When a (100)-oriented YbNi₂P₂ surface in #139 (9.6 Å film) is calculated with r2SCAN, the mean distance to the nearest neighbour is 2.345 Å, the distance between the film's outermost nuclei is 7.855 Å and the shortest distance between two atoms is 2.170 Å.

When Cu₂HgSiS₄ in #121 is calculated with PET-OMAD-S (machine-learned potential), the shear modulus (Hill average) is 27.65 GPa, the Young's modulus (Hill average) is 74.47 GPa, the elastic constant C11 is 105.2 GPa, the elastic constant C12 is 73.24 GPa, the elastic constant C13 is 68.72 GPa and the elastic constant C33 is 98.52 GPa.